Calculated properties

According to r2SCAN+U, MnSn(BO3)2 in R-3 has a calculated direct band gap of 3.13 eV.